{"formula": "Ba-substituted Pbca ZrO2 (antipolar orthorhombic), Ba/(all cations) = 6.25%, compensating O vacancy site fraction = 3.12%", "case": "Zr30Ba2O62 SQS supercell, one configuration, matched to the polar phase's (001) plane at +2% biaxial strain, own lowest-energy orientation", "xc": "r2SCAN+rVV10", "effective coordination number of Ba": 7.1, "mean bond length around Ba [angstrom]": 2.656, "effective coordination number of Zr": 6.5, "mean bond length around Zr [angstrom]": 2.149, "effective coordination number of O": 3.2, "mean bond length around O [angstrom]": 2.148}